Computed values

V5Ga in Cmmm / DFT-r2SCAN / states at the Fermi level: 0.80 per eV per atom
PbS in Pm-3m / DFT-r2SCAN / states at the Fermi level: 0.18 per eV per atom
CdAgRbSe2 in Cmme / r²SCAN+rVV10 / mean Bader charge (Rb): 0.83 e / mean Bader charge (Ag): 0.17 e / mean Bader charge (Cd): 0.74 e / mean Bader charge (Se): -0.87 e
Zn2IrTi2 in Cmmm / DFT-r2SCAN / states at the Fermi level per eV per atom of its element (Ti 3d): 0.91 / states at the Fermi level per eV per atom of its element (Ir 5d): 0.33 / states at the Fermi level per eV per atom of its element (Zn 3d): 0.013
AlCu4Mn in Cmmm / DFT-r2SCAN / mean Bader basin volume (Mn): 11.3 Å³ / mean Bader basin volume (Cu): 13.8 Å³ / mean Bader basin volume (Al): 7.6 Å³
AuSrBaSi3 in Fmmm / DFT-r2SCAN / states at the Fermi level per eV per atom of its element (Ba 5d): 0.15 / states at the Fermi level per eV per atom of its element (Sr 4d): 0.17 / states at the Fermi level per eV per atom of its element (Au 5d): 0.025 / states at the Fermi level per eV per atom of its element (Si 3p): 0.12
InY3Li4S8 in R-3m / DFT-r2SCAN / volume: 20.0 Å³ per atom
Sn2Li7 in Cmmm / DFT-r2SCAN / states at the Fermi level: 0.14 per eV per atom
InZnLaS3 in Pnma / r²SCAN shifted to the HSE06 gap / calculated onset above band gap: 0.40 eV / onset of direct absorption at 10 per μm: 3.08 eV / direct absorption at 589 nm: 0.42 per μm / efficiency of an ideal solar cell 0.5 μm thick by direct absorption: 17.1 %
ordered RbI0.5Br0.375Cl0.125 in R-3m / DFT-HSE06 / calculated band gap with spin-orbit coupling: 4.54 eV
Au3CrTi4 in P4/mmm / DFT-r2SCAN / sizes of spin moments (with spin-orbit coupling, Cr): 1.61 μB
TaBa4As4 in P4_2/nmc / r²SCAN+rVV10 / magnetisation: 0.037 T / spin polarisation at Fermi level: 66 %
PbLiRb2Cl5 in Cmc2_1 / r²SCAN+rVV10 / mean Bader basin volume (Rb): 27.1 Å³ / mean Bader basin volume (Li): 3.7 Å³ / mean Bader basin volume (Pb): 24.9 Å³ / mean Bader basin volume (Cl): 35.4 Å³
Pd21Ge8 in I4_1/a / DFT-r2SCAN / volume: 15.0 Å³ per atom
NiTaAs2 in Pnma / DFT-r2SCAN / states at the Fermi level: 0.33 per eV per atom
Ga6Ge5 in R-3c / DFT-r2SCAN / mean Bader charge (Ga): 0.34 e / mean Bader charge (Ge): -0.40 e